Simulation summary

Calculations on an isolated sheet of SnMoSe4 (Cm, no. 8) (1L) with r²SCAN yield a calculated Eg of 0.00 eV.
With HSE, we obtain for an Au5Zn4Al(1 1 0) slab (P4/mmm, no. 123) (4.5 Å thick film) a work function Φ of 4.62 eV.